First-principles data

[ωB97M-V//ωB97X-D3(BJ)] the gas-phase ion-pair formation e⁻ + RuCl2Br2 → RuCl2Br⁺ + Br⁻ + e⁻ (remark: not checked against measurements; a ground state's spin is unsure): thermochemical threshold Eth(0 K) = 8.16 eV